Simulation summary

bare TiN(100) surface, reaction Mo(NtBu)2(NMe2)2 → Mo(NtBu)2(NMe2)* + NMe2* (Mo(NtBu)2(NMe2)2 = bis(tert-butylimido)bis(dimethylamido)molybdenum) at a full inhibitor layer of 3-hexyne (bound by hexyne → C6H9* + ½ H2; 2.8 per nm²), 1.78 nm² cell | r2SCAN+rVV10 (remark: an unconfirmed saddle; its electronic state is in doubt; the inhibitors move aside, over an unknown barrier) | Bader charge of the reacting Ti atom at the transition state: 1.98 e | Bader charge of the reacting Mo atom at the transition state: 1.96 e | Bader charge of the reacting N atom at the transition state: -1.15 e